Si(110), with one H on each top Si atom, then modified (added HF: 3.2 per nm²), recoil ejection of SiH2F from the surface, kick along the outward normal to the group SiH2F as a whole, which has 1 Si-Si bond to the surface and whose Si lies 0.95 Å below the highest atom, 1.25 nm² cell at 0 K, one trajectory after a recoil of 5.3 eV / r2SCAN molecular dynamics / force pulling the SiH2F back (at 148.3 fs) 0.08 eV/Å